Simulation summary

compound & case & method & remark & result \\
\hline
zinc oxide & Cu_Zn–Al_Zn complex, charge +1, spin 1/2, about Cs symmetry, nucleus: O with 1 Cu at 1.92 Å and 3 Zn at 1.99 Å, 1.92 Å from the atom with the most spin & DFT-HSE06 & - & principal component of A(¹⁷O) with the smallest absolute value -20.9 MHz; ¹⁷O A-tensor eigenvalue of intermediate magnitude -21.0 MHz; ¹⁷O A-tensor eigenvalue of largest magnitude -66.7 MHz; core spin-polarisation contribution to A_iso(¹⁷O) 12.0 MHz \\
hydroxylated α-Al2O3(0001) slab carrying 15.3 bridging OH groups per square nanometre & reaction O-Si(OEt)3* + H2O → O-Si(OH)(OEt)2* + EtOH (co-reactant's ligand exchange; following O-H* + Si(OEt)4 → O-Si(OEt)3* + EtOH; the grafted Si is bonded to one O of the surface), 1.37 nm² supercell & RPBE//r²SCAN+rVV10 & r2SCAN+rVV10 missed its lab check on barriers & E(TS) − E(adsorbed reactants) 1.90 eV; ETS relative to the separated reactants 1.74 eV; reverse barrier from the adsorbed products 1.82 eV \\